First-principles data

With r²SCAN, we obtain for lutetium sesquioxide (R-3c) a density ρ of 9.63 g/cc, an E_hull (compound itself excluded from the hull) of 44 meV per atom and a cohesive energy Ec of 7.20 eV atom⁻¹. In the lab, Lu2O3 (cubic, Ia-3) shows a density of 9.42 g/cm³ (293 K).
Calculations on Ga3OCl5 (P-1) with r²SCAN+rVV10 yield a density ρ of 2.91 g/cc and a cohesive energy Ec of 3.45 eV atom⁻¹.
With r²SCAN, we obtain for ScMgAu2 (P4/mmm) a density ρ of 10.40 g/cc, an E_hull (compound itself excluded from the hull) of 31 meV per atom, a cohesive energy Ec of 3.88 eV atom⁻¹ and a N(EF) of 0.45 per eV per atom.
With r²SCAN, we obtain for CaZrO₂ (P6₃/mmc) a density ρ of 5.40 g/cc, an E_hull (compound itself excluded from the hull) of 99 meV per atom and a cohesive energy Ec of 6.34 eV atom⁻¹.
Calculations on In₂ZrSe₃ (P2₁/m) with r²SCAN+rVV10 yield a density ρ of 5.69 g/cc, an E_hull (compound itself excluded from the hull) of 39 meV per atom and a cohesive energy Ec of 4.19 eV atom⁻¹.
Calculations on Ti4MoC5 (I4/m) with PBEsol yield a density ρ of 5.84 g/cc, an E_hull (compound itself excluded from the hull) of 19 meV per atom and a N(EF) of 0.29 per eV per atom.
Calculations on IrPdPt (P4/nmm) with r²SCAN+rVV10 yield a density ρ of 18.70 g/cc, an E_hull (compound itself excluded from the hull) of 20 meV per atom, a cohesive energy Ec of 6.06 eV atom⁻¹ and a N(EF) of 1.32 per eV per atom.
With r²SCAN+rVV10, we obtain for Ba2Ag17 (R-3m) a density ρ of 9.11 g/cc, an E_hull (compound itself excluded from the hull) of 1 meV per atom, a cohesive energy Ec of 3.15 eV atom⁻¹ and a N(EF) of 0.22 per eV per atom.
With PBEsol, we obtain for Nb₄BAs₃ (P6₃/mmc) a density ρ of 7.96 g/cc, an E_hull (compound itself excluded from the hull) of 23 meV per atom and a N(EF) of 0.27 per eV per atom.
With r²SCAN+U+rVV10, we obtain for Ca2Ni3O8 (C2/m) a density ρ of 4.49 g/cc and an E_hull (compound itself excluded from the hull) of 35 meV per atom.
With r²SCAN, we obtain for CdZnGeSe₄ (I-4) a density ρ of 5.25 g/cc, an E_hull (compound itself excluded from the hull) of 6 meV per atom and a cohesive energy Ec of 2.95 eV atom⁻¹.
With r²SCAN, we obtain for La₂Bi₂O₇ (Fd-3m) a density ρ of 7.69 g/cc, an E_hull (compound itself excluded from the hull) of 58 meV per atom, a cohesive energy Ec of 5.21 eV atom⁻¹ and a N(EF) of 0.47 per eV per atom.
With r²SCAN+rVV10, we obtain for Sc₂Zr₂O (Fd-3m) a density ρ of 4.66 g/cc, an E_hull (compound itself excluded from the hull) of 287 meV per atom, a cohesive energy Ec of 5.68 eV atom⁻¹ and a N(EF) of 1.04 per eV per atom.
With r²SCAN, we obtain for Ba₂CuReN₄ (P2₁/m) a density ρ of 6.90 g/cc, an E_hull (compound itself excluded from the hull) of -81 meV per atom and a cohesive energy Ec of 5.09 eV atom⁻¹.
Calculations on zinc-blende Ge₀.₅Si₀.₅ with r²SCAN yield a density ρ of 3.92 g/cc, an E_hull (compound itself excluded from the hull) of 13 meV per atom and a cohesive energy Ec of 4.26 eV atom⁻¹.
Calculations on quaternary Heusler VMnCoAl with r²SCAN yield a density ρ of 6.92 g/cc, an E_hull (compound itself excluded from the hull) of 91 meV per atom and a cohesive energy Ec of 4.36 eV atom⁻¹.
With r²SCAN+U, we obtain for Ba₁₆Mn₈O₂₅ (P2) a density ρ of 5.85 g/cc and an E_hull (compound itself excluded from the hull) of 33 meV per atom.
Calculations on alpha-germanium(II) selenide with r²SCAN+rVV10 yield a density ρ of 5.32 g/cc, an E_hull (compound itself excluded from the hull) of 30 meV per atom and a cohesive energy Ec of 3.59 eV atom⁻¹. When GeSe (Pnma) is measured, the density is 5.6 g/cm³ and the cohesive energy is 642 kJ/mol (heats of formation).
With r²SCAN, we obtain for BiMgSiS₄ (P4/nnc) a density ρ of 3.57 g/cc, an E_hull (compound itself excluded from the hull) of 70 meV per atom and a cohesive energy Ec of 3.78 eV atom⁻¹.
With r²SCAN, we obtain for Be₂PCl (I-42d) a density ρ of 2.18 g/cc, an E_hull (compound itself excluded from the hull) of 155 meV per atom and a cohesive energy Ec of 3.74 eV atom⁻¹.
With r²SCAN, we obtain for Mn8FeGe7N16 (P-4) a density ρ of 5.48 g/cc, an E_hull (compound itself excluded from the hull) of 19 meV per atom, a cohesive energy Ec of 4.58 eV atom⁻¹ and a N(EF) of 0.06 per eV per atom.
With r²SCAN, we obtain for Cd₂Se₇O₁₆ (P1) a density ρ of 4.25 g/cc, an E_hull (compound itself excluded from the hull) of 58 meV per atom and a cohesive energy Ec of 3.43 eV atom⁻¹.
Calculations on HfMo6S8 (P1) with r²SCAN yield a density ρ of 6.08 g/cc, an E_hull (compound itself excluded from the hull) of -9 meV per atom and a cohesive energy Ec of 5.21 eV atom⁻¹.
With rev-vdW-DF2, we obtain for CaICl (C2/m) a density ρ of 3.29 g/cc and an E_hull (compound itself excluded from the hull) of 16 meV per atom.
With r²SCAN+rVV10, we obtain for Sr₂Mg₂O(BO₃)₂ (R-3m) a density ρ of 2.95 g/cc, an E_hull (compound itself excluded from the hull) of 249 meV per atom and a cohesive energy Ec of 5.91 eV atom⁻¹.
Calculations on Sn₄WO₁₁ (P-1) with r²SCAN yield a density ρ of 7.25 g/cc, an E_hull (compound itself excluded from the hull) of 51 meV per atom and a cohesive energy Ec of 5.19 eV atom⁻¹.
With r²SCAN, we obtain for pyrochlore yttrium digermanate a density ρ of 5.93 g/cc, an E_hull (compound itself excluded from the hull) of -48 meV per atom and a cohesive energy Ec of 6.12 eV atom⁻¹.
With r²SCAN, we obtain for VCoSi (F-43m) a density ρ of 5.88 g/cc, an E_hull (compound itself excluded from the hull) of 10 meV per atom and a cohesive energy Ec of 5.22 eV atom⁻¹.
Calculations on Sb₂SeS₂ (R-3m) with r²SCAN+rVV10 yield a density ρ of 5.07 g/cc, an E_hull (compound itself excluded from the hull) of 76 meV per atom and a cohesive energy Ec of 3.12 eV atom⁻¹.
With r²SCAN, we obtain for CoSbTe (P2/m) a density ρ of 8.14 g/cc, an E_hull (compound itself excluded from the hull) of 42 meV per atom, a cohesive energy Ec of 3.32 eV atom⁻¹ and a N(EF) of 0.22 per eV per atom. Measurements on CoSbTe (marcasite type, Pnnm) find a density of 8.11 g/cm³ (298 K, X-ray density).
With r²SCAN, we obtain for ZrNbC₂ (P4/nmm) a density ρ of 7.13 g/cc, an E_hull (compound itself excluded from the hull) of 36 meV per atom, a cohesive energy Ec of 7.65 eV atom⁻¹ and a N(EF) of 0.30 per eV per atom.
With r²SCAN+rVV10, we obtain for OsTeSe (P2₁/c) a density ρ of 10.98 g/cc, a cohesive energy Ec of 4.72 eV atom⁻¹ and a N(EF) of 0.049 per eV per atom.